{"compound": "gaseous Si(GeH3)F3⁻", "system": "doublet, anion of: trifluoro(germyl)silane", "method": "ωB97X-D3(BJ)", "max. bond angle F-Si-Ge [degrees]": 156}